DFT results

Compound  Case  Method  Remark  Result
adsorbate-free Ru(0001)  surface Ru atom (bonded to 9 Ru, and to N of the adsorbate; level with the adsorbate-free surface's top heavy atom; one of 2 alike) beside the adsorbed product of the step NMe2* → MeN=CH2* + H* (earlier: NMe2 is adsorbed alone), adsorbed at an areal density of 0.99/nm²  r2SCAN ΔSCF on r2SCAN+rVV10 geometries  its lab check passed, but had no case like this; the product may have lower forms  Ru 3d5/2 binding energy (referenced to the Fermi level, calibrated to one measured line) 279.83 eV; ruthenium 3d5/2 core-electron binding energy shift (ΔCEBE) from the same level in the substrate -0.17 eV; ΔBE_initial(Ru 3d5/2) vs. substrate peak -0.12 eV; final-state term of ΔEB(Ru 3d5/2) relative to the substrate peak -0.05 eV
clean RuAl(110)  surface Ru atom (bonded to 6 Al and 4 Ru, and to Cl and In of the adsorbate; 0.1 Å above the adsorbate-free surface's top heavy atom) beside reacted InCl3 (split into ClIn (on Ru) and 2 × Cl (on Al and Ru)), adsorbed at an areal density of 1.00/nm²  r2SCAN ΔSCF on r2SCAN+rVV10 geometries  its lab check passed, but had no case like this; its calibration, in a metal, may not carry over; other products may be lower  Ru 3d5/2 binding energy (referenced to the Fermi level, calibrated to one measured line) 278.79 eV